DFT (r2SCAN) gives K2YBiSe2S2 (space group P2/m) a mean distance from S to its 6 nearest neighbours of 3.070 Å and a mean distance from Se to its 6 nearest neighbours of 3.060 Å. DFT (PBEsol) predicts that In$_6$As$_2$SeS$_3$ (space group C2, No. 5) has a mean distance from S to its 6 nearest neighbours of 2.809 Å and a mean distance from Se to its 6 nearest neighbours of 2.874 Å. DFT (r2SCAN) predicts that Ca2SnSeS2 (space group C2) has a mean distance from S to its 6 nearest neighbours of 2.901 Å and a mean distance from Se to its 6 nearest neighbours of 2.951 Å. hybrid DFT (HSE06) gives Sr$_4$SeTe$_2$S (space group Cmmm, No. 65) a mean distance from S to its 6 nearest neighbours of 3.187 Å. DFT (r2SCAN) gives Sr$_3$Ra$_3$S$_5$O (space group Cm, No. 8) a mean distance from S to its 6 nearest neighbours of 3.143 Å and a mean distance from O to its 6 nearest neighbours of 2.916 Å. DFT (r2SCAN) gives Bi$_3$K$_3$Te$_2$SSe$_3$ (space group Cm, No. 8) a mean distance from S to its 6 nearest neighbours of 3.174 Å and a mean distance from Te to its 6 nearest neighbours of 3.291 Å. DFT (PBEsol) predicts that Mg$_4$GeSe$_3$S$_2$ (space group Cm, No. 8) has a mean distance from S to its 6 nearest neighbours of 2.656 Å and a mean distance from Se to its 6 nearest neighbours of 2.719 Å. hybrid DFT (HSE06) predicts that Pb$_2$Mg$_4$Se$_5$S (space group C2/m, No. 12) has a mean distance from S to its 6 nearest neighbours of 2.710 Å and a mean distance from Se to its 6 nearest neighbours of 2.870 Å. hybrid DFT (HSE06) predicts that SnCdMgSeS$_2$ (space group Cm, No. 8) has a mean distance from S to its 6 nearest neighbours of 2.765 Å and a mean distance from Se to its 6 nearest neighbours of 2.869 Å. hybrid DFT (HSE06) predicts that Pb$_4$SeS$_2$Te (space group Cmmm, No. 65) has a mean distance from S to its 6 nearest neighbours of 3.087 Å. DFT (PBEsol) predicts that Mg2Ge4S3Se3 (space group Cm) has a mean distance from S to its 6 nearest neighbours of 2.698 Å. DFT (r2SCAN) gives Cd$_2$Pb$_4$Se$_3$S$_3$ (space group C2, No. 5) a mean distance from S to its 6 nearest neighbours of 2.933 Å and a mean distance from Se to its 6 nearest neighbours of 2.994 Å. DFT (r2SCAN) predicts that BiTl$_2$YSe$_2$S$_2$ (space group P2/m, No. 10) has a mean distance from S to its 6 nearest neighbours of 3.076 Å and a mean distance from Se to its 6 nearest neighbours of 3.064 Å. hybrid DFT (HSE06) gives Pb$_3$Sr$_2$BaSe$_4$S$_2$ (space group C2, No. 5) a mean distance from S to its 6 nearest neighbours of 3.076 Å and a mean distance from Se to its 6 nearest neighbours of 3.132 Å. DFT (PBEsol) gives Sr5TeS3Se (space group Cm) a mean distance from S to its 6 nearest neighbours of 3.030 Å and a mean distance from Te to its 6 nearest neighbours of 3.198 Å. DFT (r2SCAN) predicts that Ca$_2$N$_2$S (space group C2/c, No. 15) has a mean distance from S to its 6 nearest neighbours of 2.800 Å. hybrid DFT (HSE06) gives Sr$_2$Ba$_4$Te$_5$S (space group Cm, No. 8) a mean distance from S to its 6 nearest neighbours of 3.256 Å and a mean distance from Te to its 6 nearest neighbours of 3.445 Å.